Computed values

MnCoP$_{2}$ (space group Pmc2$_{1}$); r2SCAN meta-GGA; G-modulus: 127 GPa; elastic modulus: 302 GPa